We ran GFN1-xTB (tight binding) on BeCuAgCl4 (I-4) and found that its CBM effective mass is 0.62 m0.
When Cs6BiSbTe6 (R3m) is calculated with WC, the CBM effective mass is 0.50 m0.
When Rb2AgCl7 (C2/m) is calculated with GGA-PBEsol, the CBM effective mass is 0.77 m0.
When Mg2SnSiAs4 (I-4) is calculated with MGGAC, the CBM effective mass is 0.48 m0.